Calculated properties

PBE+D3(BJ) run on ReMoW2S8 (Cm), ε_biax = +2% in the (100) plane finished: volume per atom = 17.8 Å^3/atom
DFT (PBEsol) run on PdNi3 (Fm-3m), P = 7.5 GPa finished: density of states within about 0.2 eV of the Fermi energy = 1.589 states/eV per atom, mean Fermi velocity ⟨v_F⟩ = 2.461 10⁵ m/s, electron spin polarization in an energy window around E_F = -46.97 %, largest single-site spin moment (m_max) = 0.581 Bohr magnetons
r2SCAN meta-GGA run on In2Zr3Sr3N2 (P-4m2) finished: density of states within about 0.2 eV of the Fermi energy = 0.529 states/eV per atom
rigid-ion Morse (force field) run on ordered Ge0.5Si0.5O2 (Ima2), P = 1.5 GPa finished: volume per atom = 16.6 Å^3/atom
revPBE+D3 run on α-magnesium chloride finished: Voigt–Reuss–Hill shear modulus = 15.45 GPa, VRH Young's modulus = 38.31 GPa, c11 = 71.79 GPa, c12 = 17.73 GPa, c13 = 9.42 GPa
LAK run on lutetium nickel borocarbide (LuNi2B2C) (I4/mmm) finished: density of states within about 0.2 eV of the Fermi energy = 0.474 states/eV per atom
WC run on iron telluride (FeTe), two-dimensional crystal (remark: doubtful) finished: density of states within about 0.2 eV of the Fermi energy = 0.604 states/eV per atom, electron spin polarization in an energy window around E_F = 49.30 %
PW91 run on ordered Ga0.5Al0.5N (R-3m), ε_biax = -1% in the (0001) plane finished: theoretical E_g^dir = 3.007 eV
PET-OMAD-S (machine-learned potential) run on bismuth oxyselenide (Bi2O2Se) (I4/mmm) (remark: without LO-TO splitting) finished: ω_max(Γ) = 410 cm⁻¹
DFT (PBEsol) run on TaOSe (Pmn21) finished: volume per atom = 16.6 Å^3/atom
DFT-LDA run on wurtzite zinc selenide (P63mc) finished: Voigt–Reuss–Hill shear modulus = 24.90 GPa, VRH Young's modulus = 66.71 GPa, c11 = 104.4 GPa, c12 = 56.53 GPa, c13 = 44.26 GPa; vs experimental value: ZnSe (F-43m): shear modulus = 29.1 GPa; ZnSe (zincblende, F-43m): Young's modulus = 67 GPa
PET-OMat-S (machine-learned potential) run on In2BAlN4 (Pm) finished: frequency of the lowest Γ-point optical mode (negative values denote imaginary frequencies) = -407.6 cm⁻¹